First-principles data

formula  space group  functional  result
ZnTa2O6 (zinc tantalate)  P-3  DFT-r2SCAN  ΔE_f -2.70 eV per atom
K5Tl(CN2)3  P1  DFT-r2SCAN  hole self-trapping energy 0.51 eV; depth of the in-gap state of the self-trapped hole 1.26 eV